Simulation summary

Task: estimate the LDA result for Mg3HfAu4 (space group P4/mmm).
Answer: mean atomic volume 17.2 A^3/atom

Q: What does BEEF-vdW give for In2Ga3P4Sb (space group R3m) (-4.5% uniaxial strain along [11-20])?
A: The mean atomic volume is 24.6 A^3/atom.

Task: estimate the PBEsol result for YWO4 (space group Cmmm) (biaxial ε∥ = -1.5%, (010) plane).
Answer: mean atomic volume 12.6 A^3/atom

Task: estimate the PBEsol result for KScHfTiO6 (space group F-43m).
Answer: mean atomic volume 12.3 A^3/atom